According to ωB97M(2)//PBE0-D3(BJ), the gas-phase reaction Zr(NMe2)(OMe)3 → ZrH(OMe)3 + MeN=CH2 (remark: not checked against measurements; the saddle lies below the separated products) has an enthalpy of activation, ΔH‡, at T = 298 K for one step of 171.5 kJ/mol.